crystal, system, theory, remark, "segregation energy relative to the equivalent site in bulk RuAl (negative if bound), most stable site [eV]"
Sn substituting for Ru at the Σ3 (112)[1-10] symmetric tilt grain boundary in CsCl-type RuAl, 1.15 solute atoms per nm², PBEsol, not checked against measurements, -0.57